First-principles data

crystal  symmetry  case  method  remark  result  experimental value
tetragonal BTO  P4mm, No. 99  -  HSE06 hybrid DFT  -  computed width of the largest electronic gap close to E_F 3.350 eV; computed electronic gap between occupied and empty levels 3.350 eV  band gap = 3.2 eV (undoped)
half-Heusler TiPtGe  F-43m  Lu substituting for Pt, 6.25% Lu  DFT (PBEsol)  doubtful: the cell's symmetry or starting geometry may have kept it from a lower structure  computed width of the largest electronic gap close to E_F 0.409 eV; computed electronic gap between occupied and empty levels 0.409 eV  -
Fe₄MnSc  F4̄3m, No. 216  -  PBEsol+DMFT  -  largest long-lived d-shell local moment in the paramagnetic state 3.713 Bohr magnetons; largest instantaneous d-shell magnetic moment 3.837 Bohr magnetons  -
Sn₄AgPt₂  R3̄m, No. 166  -  r2SCAN+SOC  -  density of states N(E) averaged over approximately E_F ± 0.4 eV 0.341 states/eV per atom  -
Zn₄AgSr₅  P4/mmm, No. 123  (101) slab, d_slab = 11.2 Å  r2SCAN meta-GGA  -  surface energy 0.73 J/m^2  -
L12 TaCo3  Pm-3m  -  SOGGA  -  density of states N(E) averaged over approximately E_F ± 0.4 eV 1.080 states/eV per atom  -
Bi₄Sc₅Te  I4/m, No. 87  neutral oxygen interstitial defect, 30-atom supercell  r2SCAN meta-GGA  -  maximum displacement of a host atom from its unrelaxed position 0.447 Å  -
AlHf₃C  Cmcm, No. 63  -  PET-OMat-S (machine-learned potential)  -  polycrystalline shear modulus in the Voigt-Reuss-Hill approximation 83.99 GPa; VRH-averaged elastic modulus E 209.4 GPa; highest phonon frequency at q = 0 for the cell used in the calculation 577.6 1/cm; Poisson's ratio from the Hill-averaged bulk and shear moduli 0.247; speed of sound (longitudinal, polycrystalline) 4.773 km/s; polycrystalline transverse sound velocity 2.768 km/s  -
PdTcO₄  P2₁/c, No. 14  -  r2SCAN meta-GGA  -  lattice constant a 5.565 Å; unit-cell parameter b 4.545 Å; unit-cell parameter c 5.604 Å; density 6.811 g/cm3; average nearest-neighbor distance 1.919 Å; β (conventional cell) 112.6 °  -
ordered In₀.₅Ga₀.₅S₀.₅Se₀.₅  Cm, No. 8  -  r2SCAN+D4  -  computed min. direct gap 1.963 eV  -
La2AsSe  Pmmn  neutral La vacancy (next to 2 As and 4 Se), 32-atom cell  DFT (PBEsol)  -  density of states N(E) averaged over approximately E_F ± 0.4 eV 0.326 states/eV per atom  -
Mg3ZrCu4  R-3m  -  HSE06 hybrid DFT  -  computed band gap 0.00 eV  -